crystal  space group  system  functional  directionally averaged tensile surface stress [N/m]
Y2Rh3Pt  R-3m  (0001) surface, ending in half a plane of Pt over Y  r²SCAN  2.7